Simulation summary

- SiGe (No. 8), -0.8% isotropic strain within the (010) plane: GFN1-xTB (tight binding) lowest optical-branch frequency at the BZ center (negative for an imaginary mode) 75.06 cm-1
- MgNbMo2 (P2/m): DFT-PBEsol lowest optical-branch frequency at the BZ center (negative for an imaginary mode) 113.6 cm-1
- CdZnSeTe (No. 160), -1.6% isotropic strain within the (0001) plane: PET-MAD-S 1.6 (machine-learned potential) lowest optical-branch frequency at the BZ center (negative for an imaginary mode) 41.19 cm-1
- tetragonal rutile tin dioxide, +3% uniaxial strain parallel to [001]: DFT (LDA) lowest optical-branch frequency at the BZ center (negative for an imaginary mode) 66.43 cm-1
- HgCd2S2Se (P3m1): DFT-PBE lowest optical-branch frequency at the BZ center (negative for an imaginary mode) 21.37 cm-1
- Mo2SSe3, two-dimensional structure, uniaxial strain of +4% parallel to the shortest primitive vector, no Poisson relaxation: DFT-PBE lowest optical-branch frequency at the BZ center (negative for an imaginary mode) 110.5 cm-1
- CdZn7S6Te2 (No. 156): Stillinger-Weber (force field) lowest optical-branch frequency at the BZ center (negative for an imaginary mode) 30.02 cm-1
- TiSiO4 (Cmmm), +1% biaxial strain in the (010) plane: PET-MAD-S 1.6 (machine-learned potential) lowest optical-branch frequency at the BZ center (negative for an imaginary mode) 19.37 cm-1
- PtGeAs (No. 216): DFT-r2SCAN lowest optical-branch frequency at the BZ center (negative for an imaginary mode) 155.6 cm-1
- Mg2ZnO3 (No. 164), -1.5% [0001] uniaxial strain, lateral dimensions fixed: DFT-r2SCAN lowest optical-branch frequency at the BZ center (negative for an imaginary mode) 150.7 cm-1, mean high-frequency relative permittivity 3.440, orientationally averaged refractive index in the long-wavelength limit 1.855, optical birefringence (extraordinary minus ordinary) -0.024
- GeSi9 (No. 160): PET-OMAD-S (machine-learned potential) lowest optical-branch frequency at the BZ center (negative for an imaginary mode) 64.18 cm-1
- CdZnS2 (No. 156), -3% isotropic strain within the (11-20) plane: Stillinger-Weber (force field) lowest optical-branch frequency at the BZ center (negative for an imaginary mode) 113.7 cm-1
- cubic perovskite cesium calcium chloride, -1.5% isotropic strain within the (110) plane: r2SCAN+rVV10 lowest optical-branch frequency at the BZ center (negative for an imaginary mode) 52.34 cm-1
- tungsten trioxide (No. 221), +1.6% isotropic strain within the (001) plane: DFT-PBEsol lowest optical-branch frequency at the BZ center (negative for an imaginary mode) -331.5 cm-1
- cerium hexaboride (No. 221), -0.5% uniaxial strain parallel to [111]: SevenNet-l3i5 (machine-learned potential) lowest optical-branch frequency at the BZ center (negative for an imaginary mode) 149.4 cm-1
- KScZr2O6 (No. 123): MACE-MPA-0+D3(BJ) (machine-learned potential) lowest optical-branch frequency at the BZ center (negative for an imaginary mode) -315.5 cm-1
- wurtzite cadmium selenide (No. 186): Stillinger-Weber (force field) lowest optical-branch frequency at the BZ center (negative for an imaginary mode) 73.83 cm-1
- BaPbCl6 (No. 166): DFT-PBEsol lowest optical-branch frequency at the BZ center (negative for an imaginary mode) -48.23 cm-1
- stannite Cu2CdSnS4 (I-42m): DFT-PBEsol lowest optical-branch frequency at the BZ center (negative for an imaginary mode) 59.83 cm-1
- Na3As-type sodium phosphide: SevenNet-l3i5 (machine-learned potential) lowest optical-branch frequency at the BZ center (negative for an imaginary mode) 79.76 cm-1
- lead zirconate (No. 99), constrained to the PbTiO3 lattice: rev-vdW-DF2 lowest optical-branch frequency at the BZ center (negative for an imaginary mode) 67.10 cm-1
- TiWO5 (No. 31): PET-OMat-S (machine-learned potential) lowest optical-branch frequency at the BZ center (negative for an imaginary mode) 29.31 cm-1
- ZrNbCN (No. 123), -1.5% uniaxial strain parallel to [001]: vdW-DF-cx lowest optical-branch frequency at the BZ center (negative for an imaginary mode) 203.4 cm-1
- RuCoNiAl6 (No. 156): SevenNet-0 (machine-learned potential) lowest optical-branch frequency at the BZ center (negative for an imaginary mode) 79.61 cm-1
- BaTiO3 (Amm2): DFT-PBEsol lowest optical-branch frequency at the BZ center (negative for an imaginary mode) -77.49 cm-1, mean high-frequency relative permittivity 6.026, orientationally averaged refractive index in the long-wavelength limit 2.455 [experiment: refractive index = 2.395 (orthorhombic, at 589 nm, least principal value); BaTiO3 (P4mm): electronic permittivity = 5.76 (square of refractive index)]
- Sr2SnTiO6 (I4/m): DFT-PBEsol lowest optical-branch frequency at the BZ center (negative for an imaginary mode) -40.74 cm-1, mean high-frequency relative permittivity 4.983, orientationally averaged refractive index in the long-wavelength limit 2.232, optical birefringence (extraordinary minus ordinary) 0.018
- Au2TaNbS6 (No. 26): MACE-MPA-0 (machine-learned potential) (remark: doubtful: it relaxed to a cell whose proportions differ from the given one's by over 8%) lowest optical-branch frequency at the BZ center (negative for an imaginary mode) -25.24 cm-1
- GeSnN2 (No. 166): DFT-PBE lowest optical-branch frequency at the BZ center (negative for an imaginary mode) -153.6 cm-1
- hexagonal diamond silicon (No. 194): DFT-PBEsol lowest optical-branch frequency at the BZ center (negative for an imaginary mode) 94.27 cm-1
- GaBP2 (No. 156), +1.6% isotropic strain within the (0001) plane: DFT-PBEsol lowest optical-branch frequency at the BZ center (negative for an imaginary mode) 115.7 cm-1
- Ba2HfZrO6 (P4/mmm), -1% uniaxial strain along [110]: DFT-PBEsol lowest optical-branch frequency at the BZ center (negative for an imaginary mode) 77.72 cm-1, mean high-frequency relative permittivity 4.832, orientationally averaged refractive index in the long-wavelength limit 2.198
- zirconium disulfide, two-dimensional structure: PET-OMAD-S (machine-learned potential) lowest optical-branch frequency at the BZ center (negative for an imaginary mode) 149.3 cm-1